First-principles data

We ran LAK on r2SCAN geometries on an O atom (of a hydroxyl; neighbours Ga at 2.01 Å (which has 5 O), In at 2.18 Å (4 O); H at 0.986 Å; 0.99 Å from the defect) at interstitial H (charge -1; as a hydroxyl; nearest metals Zn at 2.3 Å, Ga at 2.3 Å, In at 2.6 Å, Ga at 2.7 Å and Ga at 3.2 Å) in InGaZnO₄ with an amorphous structure (remark: such values missed their lab check; a learned potential made the glass; it may ionize in a larger cell; metals trap two of the electrons, and in HSE06 such forms are almost never as stable as charge +1; includes a lasting rearrangement of the glass) and found that its ¹⁷O QCC (C_Q) is 6.31 MHz and its EFG tensor asymmetry is 0.56.

We ran HSE06 on r2SCAN geometries on an O atom (bonded to 3 Ga; 2.82 Å from the defect) at interstitial H (charge +1; as a hydroxyl; nearest metals Ga at 2.5 Å, Ga at 2.5 Å, Ga at 2.7 Å, Ga at 3.3 Å and Ga at 3.5 Å) in amorphous In-Ga oxide (In:Ga = 1:2) (remark: such values missed their lab check; a learned potential made the glass) and found that its ¹⁷O QCC (C_Q) is 4.22 MHz.

When the gas-phase ion-pair formation e⁻ + SnMe(OMe)2 → Sn(OMe)2⁺ (rearranged) + CH3⁻ + e⁻ is calculated with r2SCAN-D4//ωB97X-D3(BJ) (remark: not checked against measurements), the thermochemical threshold Eth(0 K) is 9.14 eV.

We ran optB88-vdW//r2SCAN+rVV10 on the reaction O-H* + Ru(acac)2(CO)2 → O-Ru(acac)(CO)2* + Hacac (Ru(acac)2(CO)2 = bis(acetylacetonato)dicarbonylruthenium) on methylated a-SiO₂ (SiOCH model) with 2.8 Si-CH₃ and 1.4 OH per nm² (1.45 nm² supercell) (remark: r2SCAN+rVV10 missed its lab check on barriers; one patch of a glass that a learned potential made; the slab may have a lower form) and found that its barrier height measured from the adsorbed state is 1.22 eV and its ΔETS (vs. separated reactants) is -0.14 eV.

When the reaction Al(iPr-amd)I2* → Al(iPr-amd)I* + I* on Al/Co-terminated CoAl(110) (iPr-amd: N,N'-diisopropylacetamidinate) is calculated with rev-vdW-DF2 (remark: this method puts whole depositions too far uphill; an adsorbate has partly split; a bond is so stretched that an adsorbate may be little more than its pieces), the reaction energy with each species adsorbed separately is -0.31 eV.

We ran HSE06 ΔSCF on r2SCAN+rVV10 geometries on a Cl atom (bonded to Mg of the surface) of reacted SiMe3Cl (split into C3H9Si (on O) and Cl (on Mg)) on bare, unpassivated (100) MgO (adsorbed at an areal density of 0.71/nm²) (remark: not checked against measurements; other products may be lower) and found that its Cl 2p3/2 core-level shift vs. Si-bonded Cl in gaseous Me3SiCl is -4.25 eV.

We ran r2SCAN+rVV10 on an m-ZrO₂ (110) slab in vacuum (P21/c, 8 cation layers) (H₂O uptake: 3 per 39 Å² per face) (remark: not checked against measurements) and found that its mean effective coordination number CN_eff for cation plane 1 from the top surface and its counterpart from the bottom surface is 6.6, its mean effective coordination number CN_eff for cation plane 2 from the top surface and its counterpart from the bottom surface is 6.8, its mean effective coordination number CN_eff for cation plane 3 from the top surface and its counterpart from the bottom surface is 6.7 and its mean effective coordination number CN_eff for cation plane 4 from the top surface and its counterpart from the bottom surface is 6.7.

When a slab of hexagonal wurtzite Al₀.₇₅Sc₀.₂₅N(0001) in contact on both sides with the (0001) surface of short-circuited hafnium electrodes (8 cation layers thick, ordered alloy with zigzag minority-cation chains, hcp Hf strained to match the film, single domain) is calculated with PBEsol on r2SCAN+rVV10 geometries (remark: the same calculation in HSE06 missed its lab check; an interface reacted), the n-type SBH (polarization away from the interface) is 0.79 eV, the electron Schottky barrier height with polarization pointing toward the interface is 1.51 eV, the hole Schottky barrier height with polarization pointing away from the interface is 2.83 eV and the p-type SBH (polarization into the interface) is 2.12 eV.

When MoOCp adsorbed on Mo(111) is calculated with rev-vdW-DF2, the shortest Mo(adsorbate)–Mo(surface) bond length is 2.59 Å, the minimum bond length from adsorbed-species carbon to surface molybdenum is 2.23 Å, the minimum bond length from adsorbed-species hydrogen to surface molybdenum is 2.15 Å, the minimum bond length from adsorbed-species oxygen to surface molybdenum is 1.90 Å, the largest Mo-C bond length inside the adsorbate is 2.61 Å and the max. C-C bond length (adsorbate) is 1.51 Å.

We ran PBEsol ΔSCF on r2SCAN+rVV10 geometries on an N atom (bonded to 2 C and Si) of intact adsorbed SiH(NMe2)3 on bare, unpassivated (101̄0) AlN (adsorbed at an areal density of 1.08/nm²) (remark: not checked against measurements; at best metastable, as a reacted form is lower) and found that its chemical shift ΔEb of the N 1s core level relative to N with 2 C and one Si as bonded neighbours in an isolated HSi(NMe2)3 molecule is 1.30 eV.

We ran rev-vdW-DF2 on C₆H₆* on Si-terminated C54-TiSi₂(111) precovered with 17.6 Si*/nm² (surface cell area 1.82 nm²) (remark: the layer is metastable) and found that its q_ads (Bader) is -0.01 e, its Δφ on adsorption is -0.13 eV and its top harmonic vibrational frequency of the adsorbed species is 3096 cm-1.

We ran ωB97M-V/SMD//B3LYP-D4 on the Zn-O bond-breaking step in the etching of In, Ga, Zn or Sn oxide (e.g. IGZO or ITO, modeled by the Zn(OH)(H₂O)₂-OZn(OH)(H₂O)₂ cluster) by aqueous HF₂⁻ (extra explicit waters: 3, etchant: 1 M, path: new group binds to the metal first) (remark: this method missed its lab check; the change with temperature is unreliable; the metal has fewer neighbors than in many solids, so may react far more easily than its film; the metal may hold too few waters; ωB97M-V's barriers on metals are below measured ones; forms with a further bridge, which can be much lower, were left out) and found that its largest free energy barrier at 80 °C measured from the reactants or any preceding on- or off-pathway minimum is 47.3 kJ mol⁻¹ and its log10 of the reaction rate per bond in 1/s from the Eyring equation at 80 °C with 1 M etchant is 5.9.

When Rh3P2 (P-4m2) is calculated with RPBE//rev-vdW-DF2 (remark: not checked against measurements; has imaginary modes), the ΔHf (from solid Rh and black phosphorus) is -0.7 eV per atom.

We ran PBEsol on HSE06 geometries on Ga on Zn's site next to a vacancy of Zn in wurtzite ZnO (P63mc) (charge 0, spin 1/2, about C1 symmetry, nucleus: O with 3 Zn at 2.00 to 2.01 Å, with the most spin) and found that its Fermi contact hyperfine coupling a_iso of ¹⁷O is -17.1 MHz, its anisotropic part b of the ¹⁷O hyperfine interaction (A∥ = a_iso + 2b) is -57.3 MHz, its nuclear quadrupole coupling constant of ¹⁷O is -2.97 MHz and its net unpaired spin inside the atomic Voronoi polyhedron is 0.400 electrons.

We ran r2SCAN-D4//ωB97X-D3(BJ) on the gas-phase ion-pair formation e⁻ + c-Si5H10 → H9Si5⁺ (SMILES [SiH]1[SiH2][SiH2][SiH2][SiH2]1) + H⁻ + e⁻ (parent molecule: cyclopentasilane) (remark: not checked against measurements) and found that its thermochemical threshold Eth(0 K) is 9.63 eV.

When Mo/N-terminated β-Mo₂N(001) with adsorbed MoO(HCl)(NH)Cl is calculated with rev-vdW-DF2 (remark: some starts fell apart, so it may be short-lived), the intra-adsorbate Mo–N bond length is 1.86 Å, the intra-adsorbate N–H bond length is 1.03 Å and the intra-adsorbate Mo–O bond length is 1.84 Å.